Computed values

When the (0001) surface of AlSn3I5Cl4 in P-3 is calculated with HSE06, as a correction to r2SCAN (remark: about 1.7 eV less on a face of like energy), the ionisation energy by HSE06 is 8.25 eV and the electron affinity by HSE06 is 5.51 eV.
We ran HSE06, with the vacuum from r2SCAN+rVV10 on the (0001) surface plane of HgGaIO6 in P-31c, no. 163 and found that its ionisation energy by HSE06 is 7.93 eV and its electron affinity by HSE06 is 5.77 eV.
We ran HSE06, as a correction to r2SCAN on the (01-12) surface plane of LaAgO2 in R-3m, no. 166 (against: InP) and found that its ionisation energy by HSE06 is 5.72 eV and its electron affinity by HSE06 is 1.49 eV.
When the (010) surface of Zn4(SH)S3Cl in Pmn21 is calculated with HSE06, as a correction to r2SCAN+rVV10, the ionisation energy by HSE06 is 8.23 eV and the electron affinity by HSE06 at the most stable face is 4.95 eV.